Computed values

PET-OMat-S (machine-learned potential) predicts that MoMn<sub>5</sub> (C2/m) has a lowest Γ-point phonon frequency excluding acoustic modes (imaginary reported as negative) of 123.6 cm-1.